Crystal	Space group	Method	Result
GeNH₆F	R3m, No. 160	rev-vdW-DF2	calculated Eg (direct) 4.747 eV
CsCuF₃	P4/mbm, No. 127	MACE-MPA-0 (machine-learned potential)	elastic stiffness constant C44 16.32 GPa; Poisson's ratio (Hill) 0.210; longitudinal sound velocity vl (polycrystalline) 3.083 km s⁻¹; S-wave velocity of the polycrystalline material 1.869 km s⁻¹; Debye temperature ΘD from the average sound velocity 233.7 K